Within rev-vdW-DF2//r²SCAN+rVV10, the reaction SiH3CH3(g) → SiH2CH3* + H* (dissociative adsorption) at two top atoms that surface each other across a trough (bare Si and bare Si) on otherwise H-covered Si(110) (1.25 nm² cell) (remark: not checked against measurements) is found to have an adsorption energy before reaction (negative if bound) of -0.41 eV and an E_rxn (product vs. separated reactants) of -2.39 eV. Within HSE06-D3(BJ)//r²SCAN+rVV10, the reaction O-SiMe(OMe)2* + H2O → O-SiMe(OH)(OMe)* + MeOH (co-reactant's ligand exchange; following O-H* + SiMe(OMe)3 → O-SiMe(OMe)2* + MeOH; the grafted Si is bonded to one O of the surface) on a-SiO2 with 4.1 OH/nm² (1.45 nm² cell) (remark: not checked against measurements; one patch of a glass that a learned potential made) is found to have an adsorption energy before reaction (negative if bound) of -0.50 eV, a reaction energy ΔE, separated reactants → separated products of 0.20 eV, a reaction energy from separated reactants to separated products, best site found of -0.02 eV, a reaction energy ΔE, separated reactants → adsorbed products (before desorption) of -0.23 eV and a desorption energy E_des (gaseous product) of 0.44 eV. The etch step (*Ge)(*GeH)(*Si)SiH + Cl2(g) → (*Ge)(*Si)SiHCl + *GeHCl (Cl2 breaking the Si-Ge dimer bond) on Si0.5Ge0.5(100)-(2×1), with one H on each dimer atom (at a site where one Si atom starts bonded to H at 1.49, Si at 2.36, Ge at 2.40, Ge at 2.45 Å, 1.22 nm² cell) was studied in HSE06-D3(BJ)//r²SCAN+rVV10 (remark: not checked against measurements; one random arrangement of the alloy), where its adsorption energy before reaction (negative if bound) equals -0.24 eV and its product energy with respect to the separated reactants equals -3.27 eV.